At the HSE06 hybrid DFT level, the point defect N_i^× in Au2AgTe4 [C2/c, monoclinic] (periodic cell with 28 atoms) shows a DOS within ~0.4 eV of E_F of 0.307 states/eV per atom.
At the HISS level, Sr2Au4Ge3As [C222, orthorhombic] shows a DOS within ~0.4 eV of E_F of 0.306 states/eV per atom.
At the DFT (PBEsol) level, Ga2Al4N5As [Cm, monoclinic] shows a DOS within ~0.4 eV of E_F of 0.048 states/eV per atom.
According to DFT-LDA, the point defect Cu_S^× in LaCu2Bi2S2O4 [I4/mmm, tetragonal] (periodic cell with 33 atoms) has a DOS within ~0.4 eV of E_F of 0.322 states/eV per atom.
According to r2SCAN meta-GGA, Nb3AuN [R-3m, rhombohedral] has a DOS within ~0.4 eV of E_F of 0.702 states/eV per atom.
At the MS0 level, a neutral Sr vacancy (20-fold site) in Sr3Ag2Ga7 [C2/m] (36-atom cell) shows a DOS within ~0.4 eV of E_F of 0.369 states/eV per atom.
According to r2SCAN+SOC, the point defect In_Al (site 4 of 6) in AgCu3Al6 [P3m1, trigonal] (substitution level 1/24) has a DOS within ~0.4 eV of E_F of 0.246 states/eV per atom.
According to optB88-vdW, the point defect Hf_In in InBi [P4/nmm, tetragonal] (substitution level 1/16) has a DOS within ~0.4 eV of E_F of 0.333 states/eV per atom.
At the DFT (PBEsol) level, TaNbNi2Al4 [Cm] shows a DOS within ~0.4 eV of E_F of 0.745 states/eV per atom.
According to AM05, the point defect Au_Al (site 1 of 2) in D022 TiAl3 (substitution level 1/27) has a DOS within ~0.4 eV of E_F of 0.534 states/eV per atom.
At the r2SCAN meta-GGA level, the point defect Ni_Mo in MoP2 [Cmc21, orthorhombic] (substitution level 1/12) shows a DOS within ~0.4 eV of E_F of 0.218 states/eV per atom.
According to r2SCAN meta-GGA, LaAgCuGe2 [I-4m2, tetragonal] has a DOS within ~0.4 eV of E_F of 0.262 states/eV per atom.
According to r2SCAN meta-GGA, Ti substituting for Nb in Nb4O5 [P42/nmc] (1 in 16) has a DOS within ~0.4 eV of E_F of 0.326 states/eV per atom.
According to DFT (PBEsol), the point defect K_Ba in BaSb2P [C2/m, monoclinic] (substitution level 1/8) has a DOS within ~0.4 eV of E_F of 0.295 states/eV per atom.
At the HSE06+D3(BJ) level, the point defect Zr_i^× in Zr3TaSe7Te [Cm, monoclinic] (periodic cell with 36 atoms) shows a DOS within ~0.4 eV of E_F of 0.229 states/eV per atom.
According to SCAN+rVV10, the point defect P_C in zeta-Fe2N-type W2C (substitution level 1/8) has a DOS within ~0.4 eV of E_F of 0.486 states/eV per atom.
At the DFT-LDA level, the point defect Ga_Al (6-fold site) in CaY2Cu2Al7 [R-3m, rhombohedral] (substitution level 1/28) shows a DOS within ~0.4 eV of E_F of 0.413 states/eV per atom.
According to DFT-LDA, the point defect Sb_As in Sr2Ru2As2N [C2/m, monoclinic] (substitution level 1/8) has a DOS within ~0.4 eV of E_F of 0.512 states/eV per atom.
At the r2SCAN meta-GGA level, UCo2Si2 [Fmmm, orthorhombic] shows a DOS within ~0.4 eV of E_F of 0.669 states/eV per atom, a spin polarization ratio near the Fermi energy of 17.01 % and a largest on-site spin moment of 2.105 μB.
At the mBEEF level, CrB-type NiB shows a DOS within ~0.4 eV of E_F of 0.291 states/eV per atom.
According to r2SCAN+SOC, the point defect Hg_Ga in Mg5GaSn [P4/mmm, tetragonal] (substitution level 1/8) (remark: doubtful) has a DOS within ~0.4 eV of E_F of 0.250 states/eV per atom.
According to r2SCAN meta-GGA, a neutral Y interstitial in Y2RuPt3Ga4 [P-4m2] (30-atom cell) has a DOS within ~0.4 eV of E_F of 0.410 states/eV per atom.
According to DFT (PBEsol), the point defect Cd_Mn in MnFe7 [I4/mmm, tetragonal] (substitution level 1/4) has a DOS within ~0.4 eV of E_F of 1.054 states/eV per atom, a spin polarization ratio near the Fermi energy of 29.80 %, a net spin magnetic moment per cell of 61.51 μB and a largest on-site spin moment of 2.385 μB.
According to r2SCAN meta-GGA, the point defect Pt_Al in A15 Nb3Al [Pm-3n, cubic] (12.5% Pt doping) has a DOS within ~0.4 eV of E_F of 1.096 states/eV per atom.